Calculated properties

r2SCAN on HSE06 geometries run on wurtzite GaN, Fe–Sc complex (Fe_Ga–Sc_Ga), charge 0, spin 5/2, about C1 symmetry, nucleus: Ga with 4 N at 1.93 to 1.96 Å, 3.21 Å from the atom with the most spin finished: ⁶⁹Ga quadrupolar coupling constant CQ = -4.31 MHz, spin density integrated over the atom's Voronoi cell = 0.012 electrons
DD-PBE0 on HSE06 geometries run on zinc-blende GaP (F-43m, #216), Te–vacancy complex (Te_P–Va_Ga), charge +1, spin 3/2, about C3v symmetry, nucleus: Te with 3 Ga at 2.68 Å, part of the defect, 3.52 Å from the atom with the most spin (remark: the ground state is unsure; the isotropic part lacks core polarization) finished: ¹²⁵Te isotropic hyperfine coupling constant A_iso = -603 MHz, anisotropic ¹²⁵Te hyperfine constant b (A∥ = a + 2b) = -51.6 MHz
ωB97X-D3(BJ) run on transition state of the gas-phase silylation Ti(CH3)2Cp2 + SiH4 → Ti(SiH3)(CH3)Cp2 + CH4, S = 0 pathway finished: d(Ti–C) of the breaking bond = 2.38 angstrom, Mayer bond order of the breaking Ti–C bond = 0.81, d(H–Si) of the breaking bond = 1.66 angstrom, Mayer bond order of the breaking H–Si bond = 0.44, incipient Ti–Si bond distance = 2.72 angstrom, MBO of the forming Ti–Si bond = 0.50
HSE06 at r2SCAN's lattice run on ferroelectric orthorhombic HfO2, C–Sc complex (C_O–Sc_Hf), charge +3, at a 3-fold site of O, C1 symmetry, local vibrational mode: the highest of 3 (remark: its lab check passed, but had no case like this) finished: harmonic frequency = 1367 1/cm